Calculated properties

octafluorocyclobutane adsorbed on hydroxylated monoclinic HfO2(001), with 7.6 bridging OH per nm², adsorbed without dissociation, 0.95/nm² by r2SCAN+rVV10 → net charge of the adsorbed species by Bader partitioning -0.03 e, adsorption-induced change in vacuum level, ΔE_vac -0.12 eV
nitrogen on the oxygen site near the interface of SiO2 on polar-face Al0.25Ga0.75N, 1.2 Å from the N-face Al0.25Ga0.75N (000-1) interface (interface 2) into the amorphous SiO2, bonded to 2 Si by TASK (remark: one site in one model; one charge is only metastable; includes a wider rearrangement of the stack; not converged with the cell's size; the same calculation in HSE06 missed its lab check) → (+3/+2) charge transition level above the VBM of Al0.25Ga0.75N -0.89 eV
hexagonal titanium diboride (TiB2) in P6/mmm, hexagonal, Sn_{i} migration by PBEsol on r2SCAN geometries (remark: not checked against measurements) → E_int − E_min, with E_int for the true interstitial and E_min for the lowest-energy form, on a host site 2.82 eV
cubic nickel disilicide (NiSi2) in Fm-3m, cubic, H bound to the Ni vacancy, H at a site neighboring 2 Si by DFT (r2SCAN) (remark: rough, from a coarse k-mesh) → relaxation volume -1.0 Å³
short-circuited Mo(110)/wurtzite Al0.67Sc0.33N(0001)/Mo(110) capacitor, 8 cation planes thick, ordered alloy with zigzag chains of the rarer cation, bcc Mo strained to fit the film, single domain, with In in place of all the outermost cations at its top interface, polarized toward the top interface, at the interface that the polarization points away from by r2SCAN+rVV10 (remark: not checked against measurements; an interface reacted) → N(film)–Mo(electrode) contacts per unit interface area 19.3 per nm², minimum d(N–Mo) across the interface (film N, electrode Mo) 2.07 Å, mean interfacial bond length between film N and electrode Mo 2.33 Å, Al(film)–Mo(electrode) contacts per unit interface area 13.3 per nm², minimum d(Al–Mo) across the interface (film Al, electrode Mo) 2.67 Å, mean interfacial bond length between film Al and electrode Mo 2.92 Å
H_i near the SiO2/4H-SiC(1-100) interface, within amorphous SiO2, 1.8 Å off interface 2, attached to 1 O in charge state q = +1, to 1 O in charge state q = -1 by HISS (remark: one site in one model; involves a charge that breaks a bond of the interface's own; the H stays a proton, with its electrons on the stack's own atoms; the same calculation in HSE06 missed its lab check) → Hubbard U of the defect level, U_eff, with q = 0 as the middle charge state 0.85 eV
gaseous Rh(acac)2, name: bis(acetylacetonato)rhodium by binary-encounter-Bethe (BEB) theory on G0W0 levels//ωB97X-D3(BJ) (remark: not checked against measurements) → electron-impact total ionization cross section (TICS) at 8 eV 0.0248 Å², electron-impact total ionization cross section (TICS) at 10 eV 0.971 Å², electron-impact total ionization cross section (TICS) at 12 eV 2.71 Å², electron-impact total ionization cross section (TICS) at 15 eV 6.33 Å², electron-impact total ionization cross section (TICS) at 20 eV 14.5 Å², electron-impact total ionization cross section (TICS) at 30 eV 26.4 Å²
hydroxylated α-Al2O3(0001), with 15.3 bridging OH per nm², Ga atom (in CH3Ga; bonded to C, and to 3 O of the surface) of the adsorbed product of the step O-H* + O-GaMe2* → (O)2GaMe* + CH4 (earlier: GaMe3 binds at O-H and loses Me as CH4), coverage 0.73 per nm² by HSE06 ΔSCF on r2SCAN+rVV10 geometries (remark: not checked against measurements; the product may have lower forms) → Ga 2p3/2 BE shift vs. Ga with 3 C neighbors in gaseous Me3Ga -1.91 eV
hexagonal niobium(III) nitride (NbN) in P-6m2, hexagonal, vacancy-mediated migration of Sn, occupying the N lattice site, associated with a missing N atom by DFT (r2SCAN) (remark: this method missed its lab check; an upper bound) → Q at fixed vacancy concentration 3.56 eV
Ga-Zn-O in the amorphous phase (Ga:Zn at. ratio 1:5), O atom (neighbours Zn at 1.89 Å (which has 4 O), Zn at 1.96 Å (4 O), Zn at 1.99 Å (4 O), Zn at 2.00 Å (4 O)), quenched structure 1, no defects, broadening of 1 eV, energy axis shifted so the ZnO peak matches experiment by LAK with a full core hole on r2SCAN geometries (remark: such values missed their lab check; a learned potential made the glass) → X-ray absorption onset E_onset at the O K edge (0.25 Mb criterion) 532.33 eV, O K-edge XAS intensity-weighted average energy (IWAE, 528–548 eV) 538.60 eV, E_peak (O K-edge XAS, peak 1 of 2) 534.3 eV, O K-edge photoabsorption peak location (no. 2 of 2) 543.6 eV
amorphous oxide with a metal composition of In:Ga:Zn = 5:1:3, In atom (bonded to 5 O and 1 H; to 6 O without the defect; 2.19 Å from the defect) at an O vacancy holding one H (charge +1; as H on metal; the missing O was bonded to 4 In; nearest metals In at 2.0 Å, In at 2.0 Å, In at 2.3 Å, In at 3.6 Å and In at 3.6 Å) by HSE06 on r2SCAN geometries (remark: such values missed their lab check, which had only other elements; a learned potential made the glass) → C_Q(¹¹⁵In) 358 MHz
zero-bias (short-circuit) FE-Hf0.5Zr0.5O2(001) (Pca2_1) capacitor with two LaO-terminated LaNiO3(001) contacts, 8 cation planes thick, ordered alloy, cubic perovskite LaNiO3 strained to fit the film, abrupt single-domain model, polarization counted from cubic fluorite by PBEsol on r2SCAN+rVV10 geometries (remark: the same calculation in r2SCAN+rVV10 missed its lab check; the electrode is strained by up to 6.2%; an electrode reconstructed; includes any change in the interface's bonding) → switching-induced shift of the electron injection barrier (P away from minus toward the electrode) 0.35 eV
In-Ga-O in the amorphous phase (In:Ga at. ratio 2:1), O atom (bonded to 1 In and 2 Ga; to 2 In and 2 Ga without the defect; 2.90 Å from the defect) at an O vacancy (charge +2; the missing O was bonded to 2 In and 1 Ga; nearest metals In at 2.2 Å, In at 2.2 Å, Ga at 2.9 Å, In at 3.1 Å and Ga at 3.2 Å) by HSE06 on r2SCAN geometries (remark: such values missed their lab check; a learned potential made the glass; the sign means little, as η is near 1) → C_Q(¹⁷O) 5.40 MHz
Ta(110) clean surface, reaction SiCl4 → SiCl3* + Cl* (dissociative adsorption), 1.23 nm² simulation cell by transition-state theory on rev-vdW-DF2//r2SCAN+rVV10 (remark: r2SCAN+rVV10 missed its lab check on barriers) → log10 of the rate constant in s⁻¹ from the adsorbed state at 400 °C 11.9
Si(110) with adsorbed H covering the rest of the surface, band of the Si-H stretch of SiH bonded to Ge and two Si (one mode per cell) beside the reacting site before the step SiH2Cl2(g) → SiHCl2* + H* (at two bonded surface atoms (bare Ge and bare Ge)), slab model with a cell area of 1.3 nm² by DFT-PBEsol (remark: not checked against measurements; rough, from few k-points) → I_IR per cell (in-plane, x + y) 75 km/mol
amorphous SiO2 slab carrying 4.1 F atoms per nm² of surface, etch step (*O)SiF3 + HF(g) → *OH + SiF4(g) (HF breaking the last Si-O back bond; once the site has reacted with 2 HF), initial d(Si-F) = 1.56, 1.57, 1.57 Å and d(Si-O) = 1.60 Å at the reacting Si, 1.60 Å bond broken, cell area 1.45 nm² by r2SCAN+rVV10 (remark: one patch of a glass that a learned potential made; one site of one small amorphous model; the surface is metastable, as it has a lower form; charges from the smooth valence density) → transition-state Bader charge q of the reacting oxygen atom -1.56 e, transition-state Bader charge q of the reacting silicon atom 3.29 e, transition-state Bader charge q of the reacting fluorine atom -0.79 e, transition-state Bader charge q of the reacting hydrogen atom 0.71 e
orthorhombic rhodium monosilicide (RhSi) in Pnma, orthorhombic, vacancy-mediated migration of Pt, at a Si lattice site with a paired Si vacancy, cell axes ordered b < a < c by PBEsol on r2SCAN geometries (remark: the same calculation in r2SCAN missed its lab check; an upper bound) → Q at fixed vacancy concentration 0.24 eV
Cl-covered GaN(0001), θ = 0.75 per top Ga atom, recoil ejection of Ga from the surface, kick along the outward normal to the Ga atom, which has 3 Ga-N and 2 Ga-Cl bonds to the surface and lies 2.12 Å below the highest atom, 1.05 nm² cell at 0 K, one trajectory after a recoil of 7.093 eV, the departing fragment being the kicked atoms with any ligands that hung on them, less any that have broken away by r2SCAN molecular dynamics (remark: may be off, as the trajectory didn't conserve energy well) → rise of the departing fragment at 13.47 fs 0.58 Å, rise of the departing fragment at 25.66 fs 1.02 Å, rise of the departing fragment at 48.11 fs 1.54 Å, rise of the departing fragment at 81.8 fs 2.02 Å, rise of the departing fragment at 123.9 fs 2.50 Å, rise of the departing fragment at 180.04 fs 3.01 Å
hexagonal tantalum(III) nitride (TaN) in P-62m, hexagonal, K-for-Ta substitution, lowest-energy inequivalent site by DFT (r2SCAN) → Bader charge on K 0.57 e, K magnetic moment 0 μ_B, relaxation volume 5.5 Å³, shortest K-N interatomic distance 2.31 Å, shortest K-Ta interatomic distance 3.00 Å
a Ge dangling bond (backed by two Si and one Ge) near the interface of SiO2 on relaxed Si0.5Ge0.5(001), 0.9 Å into the Si0.5Ge0.5 from interface 1, total charge 0, reaction: Ge• + H2S → Ge-SH + H by LC-ωPBE (remark: one path at one site in one model; the released atom ends up bonded, not free; not checked against measurements) → E_IS relative to neutral DB + H2S(g) 0.48 eV, ΔE_FS vs. DB⁰ + H2S(g) 0.96 eV
oxidative attack of aqueous ClO⁻ on the Si–H bond of SiF3-H, microsolvated by 3 additional H2O, etchant at 1 M, multistep oxidative route, not the lowest identified by ωB97M-V/SMD//B3LYP-D4 (remark: this method missed its lab check; rough, as a constrained structure stands in for a saddle; only the oxidant's O transfer was searched, and its Cl transfer may be much faster) → effective activation Gibbs energy at 25 °C (maximum rise above the lowest preceding minimum, reactants included) 67.9 kJ mol⁻¹
H grain-boundary diffusion in bcc W, Σ9 (114)/[1-10] symmetric tilt boundary by RPBE (remark: the same calculation in r2SCAN missed its lab check) → H_i migration barrier, [1-10] direction 0.23 eV, H_i migration barrier, [22-1] direction 1.07 eV
TS1 structure on the aqueous-phase pathway for Si–Ge scission of SiH(GeH3)(SiH3)-GeH3 (a molecular model of SiGe) by the OH⁻ anion, 3 further explicit waters, etchant at 1 mol/L, associative path; at this point: Si-O forms by ωB97M-V/SMD//B3LYP-D4 → Wiberg bond order (WBO) of the silicon–germanium bond to the leaving group 0.98, q_IAO(central Si) 0.24 e, IAO charge on the leaving Ge 0.23 e, Si-O WBO (bond being formed) 0.14
amorphous In-Zn oxide (In:Zn = 1:5), O atom (neighbours Zn at 1.99 Å (which has 3 O), Zn at 2.09 Å (5 O), Zn at 2.17 Å (4 O), Zn at 2.21 Å (4 O), In at 2.23 Å (6 O); 2.63 Å from the defect) at an O vacancy holding one H (charge +1; as H on metal; the missing O was bonded to 4 Zn; nearest metals Zn at 1.9 Å, Zn at 1.9 Å, Zn at 2.1 Å, Zn at 2.6 Å and Zn at 3.2 Å) by HSE06 on r2SCAN geometries (remark: such values missed their lab check; a learned potential made the glass) → C_Q(¹⁷O) 1.66 MHz, quadrupole asymmetry parameter η 0.73